Calculated properties

Crystal & System & Functional & Remark & Result \\
\hline
a-HfO$_2$ with a surface OH coverage of 6.7 per nm² & reaction [C4H9S]* + MoO2Cl2 → Cl* + [C4H9S]MoO2Cl at a full inhibitor layer of butanethiol (bound by BuSH + OH* → C4H9S* + H2O; 3.3 per nm²), 1.19 nm² cell & rev-vdW-DF2//r²SCAN+rVV10 & not checked against measurements; one patch of a glass that a learned potential made; the separated products may be too high & ΔE$_r$ for non-interacting reactants going to non-interacting products -0.25 eV \\
reaction Rh(CH3C(O)CHC(CH2)O)(acac)2* → Rh(acac)2* + CH3C(O)CHC(CH2)O* on Rh(111) precovered with 15.9 Si per nm² & 1.57 nm² cell, acac: acetylacetonate & rev-vdW-DF2 & this method puts whole depositions too far uphill & reaction energy E$_{rxn}$, non-interacting separate adsorbates -2.04 eV \\